Computed values

- Br in place of one Ir atom 4.6 Å below the stepped Ir(211) surface: RPBE on rescaled rev-vdW-DF2 geometries (remark: the same calculation in rev-vdW-DF2 missed its lab check on pure metals) substitution energy (Br taken from gaseous HBr minus ½ H2, Ir returned to solid Ir) 5.38 eV
- CoSi(100) slab with one S atom substituted at the Co site 0.9 Å below its Co/Si-terminated surface, S relaxes off the site: r2SCAN+rVV10 on rescaled rev-vdW-DF2 geometries (remark: the same calculation in rev-vdW-DF2 missed its lab check on pure metals; the slab may have a lower magnetic state; the clean slab may be magnetic; metastable, as the impurity lies lower away from the site) substitution energy (S taken from gaseous H2S minus H2, Co returned to ferromagnetic solid Co) -0.03 eV
- single substitutional Si impurity in the surface plane of Cu(100): BEEF-vdW on rescaled rev-vdW-DF2 geometries (remark: the same calculation in rev-vdW-DF2 missed its lab check on pure metals) substitution energy (Si taken from solid Si, Cu returned to solid Cu) -0.23 eV, segregation energy (from the like site 5.4 Å deep, negative if this site is favored) -0.03 eV
- one P atom filling a single Ta vacancy 0.8 Å beneath the Si-terminated (10-12) facet of TaSi2, P relaxes off the site: RPBE on rescaled rev-vdW-DF2 geometries (remark: the same calculation in rev-vdW-DF2 missed its lab check on pure metals) substitution energy (P taken from gaseous PH3 minus 3/2 H2, Ta returned to solid Ta) 1.86 eV
- chlorine replacing one aluminum atom in the outermost layer of the (110) surface of RuAl terminated by aluminum and ruthenium, Cl relaxes off the site: rev-vdW-DF2 (remark: this method missed its lab check on pure metals) substitution energy (Cl taken from gaseous HCl minus ½ H2, Al returned to solid Al) 1.38 eV, segregation energy (from the like site 4.2 Å deep, negative if this site is favored) -3.33 eV
- Nb substituting for one Sc atom at a depth of 2.6 Å in Al/Sc-terminated Al3Sc(111): r2SCAN+rVV10 on rescaled rev-vdW-DF2 geometries (remark: the same calculation in rev-vdW-DF2 missed its lab check on pure metals) substitution energy (Nb taken from solid Nb, Sc returned to solid Sc) 0.27 eV, segregation energy (from the like site 4.9 Å deep, negative if this site is favored) -0.20 eV
- one B atom filling a single Ti vacancy 1.3 Å beneath the Al-terminated (110) facet of Al3Ti, B relaxes off the site: rev-vdW-DF2 (remark: this method missed its lab check on pure metals; metastable, as a structure with a displaced host atom lies lower) substitution energy (B taken from gaseous BH3 minus 3/2 H2, Ti returned to solid Ti) 2.06 eV, segregation energy (from the like site 4.0 Å deep, negative if this site is favored) 0.02 eV
- single substitutional B impurity in the surface plane of Ru(0001): r2SCAN+rVV10 on rescaled rev-vdW-DF2 geometries (remark: the same calculation in rev-vdW-DF2 missed its lab check on pure metals) substitution energy (B taken from gaseous BH3 minus 3/2 H2, Ru returned to solid Ru) -0.43 eV, segregation energy (from the like site 4.2 Å deep, negative if this site is favored) -1.51 eV
- O in place of one Ni atom 5.0 Å below the Ni/Si-terminated NiSi(010) surface, axes b < a < c, O relaxes off the site: RPBE on rescaled rev-vdW-DF2 geometries (remark: the same calculation in rev-vdW-DF2 missed its lab check on pure metals) substitution energy (O taken from gaseous H2O minus H2, Ni returned to ferromagnetic solid Ni) 2.68 eV
- Ag on W's site in amorphous W4N, mean over sites: r²SCAN (remark: not checked against measurements; a learned potential made the glass) substitution energy (against bulk Ag and bulk W) 1.74 eV
- Cl in place of one Si atom 3.5 Å below the Ni-terminated δ-Ni2Si(100) surface, axes b < a < c: BEEF-vdW on rescaled rev-vdW-DF2 geometries (remark: the same calculation in rev-vdW-DF2 missed its lab check on pure metals; the clean slab may be magnetic; metastable, as a structure with a displaced host atom lies lower) substitution energy (Cl taken from gaseous HCl minus ½ H2, Si returned to solid Si) 4.22 eV
- Sb_Pd in Pd(111) (site depth 4.5 Å): rev-vdW-DF2 (remark: this method missed its lab check on pure metals) substitution energy (Sb taken from gaseous SbH3 minus 3/2 H2, Pd returned to solid Pd) -3.42 eV
- Ga_W in W(110) (site depth 2.2 Å): rev-vdW-DF2 (remark: this method missed its lab check on pure metals) substitution energy (Ga taken from gaseous GaH3 minus 3/2 H2, W returned to solid W) -0.60 eV, segregation energy (from the like site 4.4 Å deep, negative if this site is favored) 0.14 eV
- F_Ti in Ti(0001) (site depth 4.5 Å), F relaxes off the site: r2SCAN+rVV10 on rescaled rev-vdW-DF2 geometries (remark: the same calculation in rev-vdW-DF2 missed its lab check on pure metals; magnetic, but relaxed without spin) substitution energy (F taken from gaseous HF minus ½ H2, Ti returned to solid Ti) 0.28 eV
- Hf in place of one Si atom 0.5 Å below the Si-terminated tetragonal MoSi2(112) surface: rev-vdW-DF2 (remark: this method missed its lab check on pure metals) substitution energy (Hf taken from solid Hf, Si returned to solid Si) 0.13 eV, segregation energy (from the like site 4.4 Å deep, negative if this site is favored) -0.94 eV
- N in place of one Ti atom 1.8 Å below the Si-terminated C54-TiSi2(111) surface, axes a < b < c, N relaxes off the site: r2SCAN+rVV10 on rescaled rev-vdW-DF2 geometries (remark: the same calculation in rev-vdW-DF2 missed its lab check on pure metals; the clean surface is partly reconstructed; metastable, as the impurity lies over 1 eV lower away from the site) substitution energy (N taken from gaseous NH3 minus 3/2 H2, Ti returned to solid Ti) 4.58 eV, segregation energy (from the like site 4.7 Å deep, negative if this site is favored) 0.00 eV
- (112) slab of tetragonal WSi2 with one F atom substituted at the W site 3.1 Å below its Si-terminated surface, F relaxes off the site: r2SCAN+rVV10 on rescaled rev-vdW-DF2 geometries (remark: the same calculation in rev-vdW-DF2 missed its lab check on pure metals) substitution energy (F taken from gaseous HF minus ½ H2, W returned to solid W) 3.11 eV, segregation energy (from the like site 5.1 Å deep, negative if this site is favored) -0.75 eV
- Ir_W in a-W64B20N16, mean over sites: RPBE on r2SCAN geometries (remark: not checked against measurements; a learned potential made the glass) substitution energy (against bulk Ir and bulk W) -0.09 eV
- F substituting for one Rh atom at a depth of 4.3 Å in Al/Rh-terminated RhAl(110): RPBE on rescaled rev-vdW-DF2 geometries (remark: the same calculation in rev-vdW-DF2 missed its lab check on pure metals) substitution energy (F taken from gaseous HF minus ½ H2, Rh returned to solid Rh) 3.44 eV
- tungsten substituted for one titanium atom lying 1.3 Å beneath the aluminum-terminated (110) surface of gamma TiAl, indices of the four-atom cell: r2SCAN+rVV10 on rescaled rev-vdW-DF2 geometries (remark: the same calculation in rev-vdW-DF2 missed its lab check on pure metals; the slab may have a lower magnetic state) substitution energy (W taken from solid W, Ti returned to solid Ti) 0.75 eV, segregation energy (from the like site 4.2 Å deep, negative if this site is favored) 0.07 eV
- one Ta atom filling a single Ni vacancy 0.7 Å beneath the Si-terminated (111) facet of NiSi2: RPBE on rescaled rev-vdW-DF2 geometries (remark: the same calculation in rev-vdW-DF2 missed its lab check on pure metals) substitution energy (Ta taken from solid Ta, Ni returned to ferromagnetic solid Ni) 1.72 eV
- Ni_Rh in Rh(110) (site depth 1.2 Å): rev-vdW-DF2 (remark: this method missed its lab check on pure metals) substitution energy (Ni taken from ferromagnetic solid Ni, Rh returned to solid Rh) 0.16 eV, segregation energy (from the like site 5.2 Å deep, negative if this site is favored) 0.01 eV
- Ti substituting for one Mo atom in the outermost plane of stepped Mo(321): BEEF-vdW on rescaled rev-vdW-DF2 geometries (remark: the same calculation in rev-vdW-DF2 missed its lab check on pure metals) substitution energy (Ti taken from solid Ti, Mo returned to solid Mo) -0.85 eV, segregation energy (from the like site 4.0 Å deep, negative if this site is favored) -0.03 eV
- chlorine replacing one aluminum atom in the outermost layer of the (110) surface of IrAl terminated by aluminum and iridium, Cl relaxes off the site: BEEF-vdW on rescaled rev-vdW-DF2 geometries (remark: the same calculation in rev-vdW-DF2 missed its lab check on pure metals) substitution energy (Cl taken from gaseous HCl minus ½ H2, Al returned to solid Al) 1.93 eV, segregation energy (from the like site 4.4 Å deep, negative if this site is favored) -5.34 eV
- N substituting for one Ni atom at a depth of 4.2 Å in Al/Ni-terminated NiAl(110), N relaxes off the site: r2SCAN+rVV10 on rescaled rev-vdW-DF2 geometries (remark: the same calculation in rev-vdW-DF2 missed its lab check on pure metals) substitution energy (N taken from gaseous NH3 minus 3/2 H2, Ni returned to ferromagnetic solid Ni) 2.36 eV
- Cl in place of one Si atom in the top plane of the Ru/Si-terminated CsCl-type RuSi(110) surface, Cl relaxes off the site: RPBE on rescaled rev-vdW-DF2 geometries (remark: the same calculation in rev-vdW-DF2 missed its lab check on pure metals) substitution energy (Cl taken from gaseous HCl minus ½ H2, Si returned to solid Si) 0.94 eV, segregation energy (from the like site 4.2 Å deep, negative if this site is favored) -4.48 eV
- one Ni atom filling a single Nb vacancy 3.3 Å beneath the Si-terminated (10-12) facet of NbSi2: RPBE on rescaled rev-vdW-DF2 geometries (remark: the same calculation in rev-vdW-DF2 missed its lab check on pure metals) substitution energy (Ni taken from ferromagnetic solid Ni, Nb returned to solid Nb) 1.70 eV, segregation energy (from the like site 4.1 Å deep, negative if this site is favored) -0.57 eV